[harmonic transition-state theory on optB88-vdW//rev-vdW-DF2] CH3Cl* → CH3* + Cl* on Mo(110) (remark: the same calculation in rev-vdW-DF2 missed its lab check on barriers): lg(k_fwd/s⁻¹) at 200 °C = 11.4, lg(k_fwd/s⁻¹) at 300 °C = 11.8, lg(k_fwd/s⁻¹) at 400 °C = 12.1, lg(k_rev/s⁻¹) at 300 °C, site-normalised, unit coverages = -9.2, log10 of the fraction of gas-phase collisions with the surface that lead to reaction at 300 °C = 0.0
[harmonic transition-state theory on optB88-vdW//rev-vdW-DF2] reaction RuCp2* → Ru(cyclo[CCHCHCHCH])(Cp)* + H* on Ru(0001) precovered with 7.5 NH per nm², 1.59 nm² of surface per periodic cell (remark: the same calculation in rev-vdW-DF2 missed its lab check on clean surfaces' barriers; may be too fast, as any rise to the separated fragments isn't counted): lg(k_fwd/s⁻¹) at 200 °C = 7.3, lg(k_fwd/s⁻¹) at 300 °C = 8.3, lg(k_fwd/s⁻¹) at 400 °C = 8.9